According to LDA, anatase TiO2 with 3 Zr for Ti in 8 formula units (one quasi-random cell, stress-free) (remark: the same calculation in r2SCAN+rVV10 missed its lab check; these methods wrongly put other TiO2 phases below rutile) has an energy relative to rutile of -45.2 meV per formula unit. According to PBEsol, anatase TiO2 with 1 Er for Ti and 1 Ta for Ti in 8 formula units (lowest arrangement found, stress-free) (remark: the same calculation in r2SCAN+rVV10 missed its lab check; these methods wrongly put other TiO2 phases below rutile) has an energy relative to rutile of -61.5 meV per formula unit. At the LDA level, Be-substituted TiO<sub>2</sub> in the brookite phase (1 Be replacing Ti, 1 O vacancy, 16-f.u. cell) (lowest-energy configuration found, zero stress) (remark: the same calculation in r2SCAN+rVV10 missed its lab check; the rutile cell is partly reconstructed; the rutile cell can't hold a distortion that may lower it; the brookite cell is partly reconstructed; these methods wrongly put other TiO2 phases below rutile; the brookite cell's phonons weren't tested) shows an energy relative to rutile of -12.1 meV per formula unit. At the PBEsol level, TiO<sub>2</sub> (α-PbO<sub>2</sub> prototype, 8 f.u.) with 1 Mg-for-Ti and 2 Ta-for-Ti substitutions (lowest-energy configuration found, zero stress) (remark: the same calculation in r2SCAN+rVV10 missed its lab check; these methods wrongly put other TiO2 phases below rutile; the α-PbO2-type cell's phonons weren't tested) shows an energy relative to rutile of -18.2 meV per formula unit. According to r²SCAN+rVV10, α-PbO2-type TiO2 with 2 Ga for Ti and 1 O vacancy in 12 formula units (lowest arrangement found, stress-free) (remark: this method missed its lab check; these methods wrongly put other TiO2 phases below rutile; the α-PbO2-type cell's phonons weren't tested) has an energy relative to rutile of -2.4 meV per formula unit.